Q: What does HSE06 ΔSCF on r²SCAN+rVV10 geometries give for an O atom (in ClHHfO; bonded to H and Hf, and to Hf of the surface) of the adsorbed product of the step (O)2HfCl2* + H2O → (O)2HfCl(OH)* + HCl (earlier: HfCl4 binds at O-H and loses Cl as HCl, then the grafted group loses Cl as HCl to another O-H) on hydroxylated monoclinic HfO2(-111), with 2.3 terminal OH and 2.3 bridging OH per nm² (coverage 0.76 per nm²) (remark: not checked against measurements; the product may have lower forms)?
A: The core-level O 1s binding-energy shift (relative to O bonded to 2 H in gaseous H2O) is -2.46 eV.

Q: What does r²SCAN give for Gd-doped polar orthorhombic ZrO2 (Pca2₁) with Gd on 6.25% of cation sites and charge-compensating vacancies on 1.56% of O sites (+1% biaxial strain relative to the polar phase's (111) plane, lowest-energy orientation for this phase, one Zr30Gd2O63 SQS cell) (remark: not checked against measurements)?
A: The energy relative to the polar Pca21 film is 0.0 meV per formula unit.

Q: What does r²SCAN give for an O atom (bonded to 3 In and 1 Ga; to 2 In and 1 Ga without the defect; 2.67 Å from the defect) at interstitial H (charge -1; as H on metal; nearest metals Ga at 1.5 Å, In at 2.3 Å, In at 2.5 Å, In at 3.3 Å and Ga at 3.4 Å) in amorphous InGaO_x (In/Ga = 3/1) (remark: not checked against measurements; a learned potential made the glass; usually not the lowest form at this charge; includes a lasting rearrangement of the glass; without the cell's charged background, about 0.2 eV higher per unit of positive charge; with the core hole its sign may differ)?
A: The initial-state O 1s binding-energy shift (relative to its element's mean in the defect-free film) is -0.17 eV and the initial-state O 1s binding-energy shift (relative to the same atom without the defect) is 0.10 eV.

Task: estimate the HSE06 ΔSCF on r²SCAN+rVV10 geometries result for a Ga atom (in C2H7GaN; bonded to N and C, and to 2 N of the surface) of the adsorbed product of the step N-GaEt2* + NH3 → N-GaEt(NH2)* + C2H6 (earlier: GaEt3 binds at N-H and loses Et as C2H6) on β-Si3N4(0001) (6.0 NH2/nm², 6.0 NH/nm²) (areal coverage of 0.67 per square nanometer) (remark: its lab check passed, but had no case like this; its calibration, in a metal, may not carry over; the product may have lower forms).
Answer: core-level Ga 2p3/2 binding energy (from the vacuum level of the adsorbate-free surface, calibrated to one measured line) 1120.70 eV